Calculated properties

At the rev-vdW-DF2 level, the band of the Si-N stretch of NH2 bonded to Si (the lower in wavenumber of 2 such; one mode per cell) at the reacting site after the step N-H* + HfCl4 → N-HfCl3* + HCl on Si3N4 (amorphous, surface NH2: 4.3 nm⁻², surface NH: 4.3 nm⁻²) (in-plane cell area of 1.2 nm²) (remark: one small patch, and a learned potential made the glass; the product may have lower forms) shows a mean length of the bonds involved in the stretch of 1.745 Å.

At the LAK on r2SCAN geometries level, GaP (F-43m) with a substitutional tin concentration of 1.5×10²¹ cm⁻³ (6.25% of the gallium sublattice) (periodic dopants in the neutral charge state, lattice vectors of the r2SCAN-relaxed undoped host, spin-orbit effects omitted) (remark: not checked against measurements) shows a position of the L conduction-band minimum relative to E_c before doping of 0.234 eV, a doping-induced shift of the L valley relative to the conduction band edge of 0.006 eV, a Γ-valley offset from the conduction band edge in the undoped material of 0.657 eV and a change with doping in the energy of the zone-centre valley relative to the conduction band edge of -0.014 eV.

According to r2SCAN-D4//ωB97X-D3(BJ), the gas-phase abstraction Sc(Me-amd)Cp2 + H → Sc(CH3NC(CH3)NCH2)Cp2 + H2 (Me-amd: N,N'-dimethylacetamidinate) (remark: the same calculation in ωB97M-V missed its lab check on transition metals' reaction enthalpies) has an enthalpy of reaction at 298 K of -92.8 kJ/mol.

At the one-shot HSE06 on r2SCAN+rVV10 orbitals and geometries level, an unsupported (111) nanosheet comprising 5 cationic layers of m-HfO2 (P21/c) (with 3 adsorbed HCl per face in a 49 Å² surface unit cell) (remark: not checked against measurements) shows a surface energy per unit area (mean of both faces, relative to the crystal and free HCl at 0 K) of 0.08 J/m^2 and an E_rel w.r.t. monoclinic P21/c bulk and HCl(g) at 0 K of 24.4 meV per cation.

According to HSE06, Rh replacing Hf (Rh_Hf) in ordered Hf0.5Zr0.5O2 (Pc) (polar orthorhombic phase, Hf and Zr in alternate (001) planes, charge 0, spin 1/2, about C1 symmetry, nucleus: Rh with 6 O at 1.94 to 2.09 Å, part of the defect and with the most spin) has a N↑ − N↓ in the atom's Voronoi cell of 0.714 electrons, a site-projected net spin of s character (PAW sphere) of 0.003 electrons, a site-projected net spin of p character (PAW sphere) of 0.007 electrons, a d contribution to the site's PAW-sphere spin magnetisation of 0.688 electrons and a N_f↑ − N_f↓ in the atom's PAW sphere of 0.001 electrons.

At the ωB97M-V//ωB97X-D3(BJ) level, the gas-phase ligand exchange Ni(CH2CHCH2)Cp + Al(C2H5)3 → Ni(C2H5)Cp + Al(CH2CHCH2)(C2H5)2 (remark: not checked against measurements; spin-contaminated) shows a 298 K enthalpy of the transition structure for elementary step 1 of 2 on the singlet PES relative to infinitely separated reactants of 28.3 kJ/mol.

According to PBEsol ΔSCF on HSE06 geometries, an O atom (bonded to 1 H at 1.02 Å, 1 Si at 1.75 Å and 1 Al at 1.85 Å; bonded to the added H; 0.5 Å into the amorphous SiO2 from the interface) at interstitial H (charge +1; 0.1 Å into the amorphous Al2O3 from the interface) in a stack of amorphous Al2O3 on amorphous SiO2 (remark: atoms' shifts narrowly missed their lab check; one small model of the interface; includes a wider rearrangement of the stack) has an O 1s core-level shift (CLS) referenced to the same atom in the defect-free cell of 2.25 eV, an O 1s initial-state shift referenced to the same atom without the defect of 2.14 eV and a final-state relaxation contribution to the O 1s BE shift vs. the same atom with no defect of 0.11 eV.

According to r2SCAN+rVV10, rutile TiO2 with 1 Ti replaced by V and 1 O by N in a supercell of 16 formula units (lowest-energy configuration in the search, zero-stress geometry, symmetry Cm) (remark: not checked against measurements) has a ⟨Ti–X⟩ bond length of 1.952 Å, a minimum bond length around Ti of 1.829 Å, a Ti-site ECoN of 5.9, a max. Ti displacement from ideal site of 0.13 Å, a ⟨V–X⟩ bond length of 1.821 Å and a minimum bond length around V of 1.642 Å.

At the LAK ΔSCF on r2SCAN geometries level, an O atom (neighbours Zn at 1.93 Å (which has 3 O), Zn at 1.94 Å (4 O), Zn at 2.01 Å (4 O), Zn at 2.13 Å (4 O); 1.95 Å from the defect) at an O vacancy (charge +2; the missing O was bonded to 4 Zn; nearest metals Zn at 2.1 Å, Zn at 2.4 Å, Zn at 2.5 Å, Zn at 3.1 Å and Zn at 3.2 Å) in a-In-Zn-O (cation ratio In:Zn = 1:5) (remark: not checked against measurements; a learned potential made the glass; includes a lasting rearrangement of the glass; without the cell's charged background, about 0.2 eV higher per unit of positive charge) shows an oxygen 1s core-level binding energy minus its mean value in the film without defects of 0.90 eV.

At the HSE06 on r2SCAN geometries level, an O atom (bonded to 2 In and 2 Zn; 2.78 Å from the defect) at an O vacancy (charge +2; the missing O was bonded to 2 In and 2 Zn; nearest metals In at 2.4 Å, Zn at 2.5 Å, Zn at 2.7 Å, In at 2.8 Å and Zn at 2.9 Å) in a-In-Zn-O (cation ratio In:Zn = 1:2) (remark: such values missed their lab check; a learned potential made the glass; includes a lasting rearrangement of the glass) shows a ¹⁷O NMR quadrupolar coupling parameter C_Q of 2.76 MHz.

According to B3LYP-D4/C-PCM, the second transition state in the aqueous cleavage of the Si-H bond of Si(SiH3)3-H (a cluster model of silicon) by OH⁻ (6 further explicit waters, etchant at 1 mol/L, associative path; at this point: Si-H breaks and H transfer) has a Si-H bond distance (bond to the leaving group) of 2.392 Å and an absolute value of the imaginary frequency of 925 cm-1.

At the r2SCAN on HSE06 geometries level, Zn replacing Ga neighboring Al replacing Ga (Zn_Ga–Al_Ga) in monoclinic gallium(III) oxide (charge +1, spin 1, on the Ga site with 4 O at a mean 1.84 Å and the Ga site with 6 O at a mean 2.00 Å, about C1 symmetry, nucleus: O with 3 Ga at 1.87 to 2.03 Å, 3.91 Å from the atom with the most spin) shows a ¹⁷O C_Q of 0.87 MHz and a N↑ − N↓ in the atom's Voronoi cell of 0.264 electrons.